{"compound": "tungsten hemiboride (W2B)", "space_group": "I4/mcm", "system": "-1.5% axial strain in the [001] direction", "method": "HSE", "near-Fermi-level density of states (DOS, window half-width ≈ 0.2 eV) [states/eV per atom]": 0.441, "strain energy Es [meV/atom]": 4.034, "uniaxial stress σ (positive in tension) [GPa]": -7.243}